Computed values

[PBEsol] hexagonal Cu3 Sn1 (#194), (0001) surface, 8.5 Å thick film: work function = 4.54 eV
[r2SCAN] tetragonal Al4 Ni1 Zn1 (#97), (100) surface, 15.1 Å thick film: work function = 4.36 eV
[PBE] L11 PtCu (#166), (11-20) surface, 5.5 Å thick film: work function = 5.08 eV
[LDA] Fe2CoPd (P4/mmm), (110) surface, 5.8 Å film: work function = 4.92 eV